Q: What does PBE+D3(BJ) give for Hg substituting for In (site 1 of 3) in InGaSb2 (P1) (1 in 6) (remark: doubtful: it includes the strain energy of another functional's geometry)?
A: The substitution energy is 0.70 eV.